First-principles data

- tetragonal Mg2YFe2 (I4/mmm, No. 139): WC net magnetic moment μ 0.72 μB per atom